Computed values

With rev-vdW-DF2, we obtain for HCO(ads) → CH(ads) + O(ads) on Si-terminated Mo₅Si₃(110) a C-O distance in the transition state (breaking bond) of 1.71 Å, a magnitude of the transition state's imaginary frequency (rigid slab) of 411 cm-1, a net Bader charge on the adsorbate in the transition state of -1.51 e and a zero-point correction to the forward barrier of -0.06 eV.

Calculations on the splitting of surface-bound HCHO into surface-bound CH₂ and one oxygen adatom on ruthenium (0001) precovered with methylcyclopentadienyl at an areal density of 1.9 nm⁻² (surface cell area 1.59 nm²) with rev-vdW-DF2 yield a C-O distance in the transition state (breaking bond) of 2.04 Å, a magnitude of the transition state's imaginary frequency (rigid slab) of 436 cm-1, a net Bader charge on the adsorbate in the transition state of -0.93 e and a zero-point correction to the forward barrier of 0.00 eV.

With rev-vdW-DF2, we obtain for the surface reaction HCO* → CH* + O* on nickel-terminated δ-Ni₂Si(100) (axes b < a < c) precovered with 15.3 silicon atoms/nm² (surface cell area 1.05 nm²) a C-O distance in the transition state (breaking bond) of 1.76 Å, a magnitude of the transition state's imaginary frequency (rigid slab) of 403 cm-1, a net Bader charge on the adsorbate in the transition state of -2.43 e and a zero-point correction to the forward barrier of -0.06 eV.

With rev-vdW-DF2, we obtain for the decomposition of surface-bound CCHCH₂O to surface-bound CH₂CHC and oxygen adatom on Pt(111) a C-O distance in the transition state (breaking bond) of 2.19 Å, a magnitude of the transition state's imaginary frequency (rigid slab) of 264 cm-1, a net Bader charge on the adsorbate in the transition state of -0.64 e and a zero-point correction to the forward barrier of -0.06 eV.

With rev-vdW-DF2, we obtain for bond scission in CO₂* yielding CO* + O* on Si-terminated HfSi(210) (axes chosen so that b < c < a) a C-O distance in the transition state (breaking bond) of 1.74 Å, a magnitude of the transition state's imaginary frequency (rigid slab) of 419 cm-1, a net Bader charge on the adsorbate in the transition state of -1.52 e and a zero-point correction to the forward barrier of -0.08 eV.

Calculations on the elementary step CO* → C* + O* on a NbSi₂(10-12) slab with Si termination and 13.7 Si/nm² precoverage (surface cell area 1.53 nm²) with rev-vdW-DF2 (remark: the layer has a lower arrangement that the search missed; the surface itself rearranges) yield a C-O distance in the transition state (breaking bond) of 2.15 Å, a magnitude of the transition state's imaginary frequency (rigid slab) of 266 cm-1, a net Bader charge on the adsorbate in the transition state of -3.40 e and a zero-point correction to the forward barrier of -0.04 eV.

With rev-vdW-DF2, we obtain for the reaction CO2* → CO* + O* on Si-terminated tetragonal MoSi2(112) precovered with 9.7 CO per nm² (surface cell area 1.24 nm²) (remark: the layer has a lower arrangement that the search missed; the surface itself rearranges; the layer rearranges into a higher form than its reference, and a lower one may exist; may include a further rebuilding of the surface) a C-O distance in the transition state (breaking bond) of 1.78 Å, a magnitude of the transition state's imaginary frequency (rigid slab) of 226 cm-1 and a net Bader charge on the adsorbate in the transition state of -1.55 e.

Calculations on the reaction HCOOH* → HCO* + OH* on Mo(110) precovered with 2.3 (Cp) per nm² (1.75 nm² cell) with rev-vdW-DF2 yield a C-O distance in the transition state (breaking bond) of 1.87 Å, a magnitude of the transition state's imaginary frequency (rigid slab) of 380 cm-1, a net Bader charge on the adsorbate in the transition state of -1.20 e and a zero-point correction to the forward barrier of -0.06 eV.

Calculations on HCHO* → CH₂* + O*, Al/Cu-terminated θ-CuAl₂(101) with rev-vdW-DF2 yield a C-O distance in the transition state (breaking bond) of 2.05 Å, a magnitude of the transition state's imaginary frequency (rigid slab) of 412 cm-1, a net Bader charge on the adsorbate in the transition state of -2.15 e and a zero-point correction to the forward barrier of -0.09 eV.

Calculations on CO* → C* + O* on CO-precovered Ir(211) (9.1 CO/nm²) (surface cell area 1.09 nm²) with rev-vdW-DF2 yield a C-O distance in the transition state (breaking bond) of 2.17 Å, a magnitude of the transition state's imaginary frequency (rigid slab) of 365 cm-1, a net Bader charge on the adsorbate in the transition state of -1.04 e and a zero-point correction to the forward barrier of -0.09 eV.